Within r2SCAN, Sr2RuS4 [I4/mmm] (at 2 GPa) is found to have an average DOS within approximately ±0.2 eV of the Fermi level of 0.622 states/eV per atom.
L10 VRh (+2% uniaxial strain along [100]) was studied in r2SCAN, where its average DOS within approximately ±0.2 eV of the Fermi level equals 1.071 states/eV per atom, its average band velocity magnitude at EF equals 4.370 10⁵ m/s, its E_strained − E_unstrained equals 5.258 meV per atom and its uniaxial stress (tension positive) equals 6.270 GPa.